compound & case & theory & remark & quadrupole coupling C_Q of ¹⁷O [MHz] \\
\hline
amorphous In-Ga-Zn oxide (In:Ga:Zn = 2:3:1) & O atom (bonded to 1 In, 2 Ga and 1 Zn; 2.68 Å from the defect) at an O vacancy holding two H (charge 0; as two H on metals; the missing O was bonded to 1 In and 2 Ga; nearest metals In at 1.9 Å, Ga at 2.0 Å, Ga at 2.5 Å, Ga at 3.2 Å and Ga at 3.6 Å) & HSE06 on r2SCAN geometries & such values missed their lab check; a learned potential made the glass; includes a lasting rearrangement of the glass & -2.41 \\